DFT results

* CsRb4I5 (R-3m), (11-20) surface, 10.4 Å film: DFT (LDA) calculated minimum vertical band gap 3.186 eV
* TiCu3AgAl (Amm2, no. 38): PET-MAD-S 1.6 (machine-learned potential) polycrystalline transverse sound velocity 2.410 km s⁻¹, θ_D^el 337.0 K
* ordered In0.5Ga0.5Sb (Pm, no. 6): DFT-r2SCAN lattice constant a 7.775 Å, b-axis lattice constant 4.487 Å, cell parameter along the c axis 11.01 Å
* Ti3Zr2C2N3 (C2/m, no. 12), (100) surface plane, 4.5-Å-thick slab: DFT-r2SCAN density of states N(E) averaged over approximately E_F ± 0.2 eV 0.495 states/eV per atom